crystal  symmetry  functional  isotropic shear modulus [GPa]  tensile modulus (isotropic) [GPa]  orientation-averaged Poisson's ratio  elastic stiffness coefficient c11 [GPa]  elastic stiffness coefficient c12 [GPa]  elastic stiffness coefficient c13 [GPa]
rock-salt LaS  Fm-3m  revPBE  38.2  98.2  0.284  178  24.7  24.7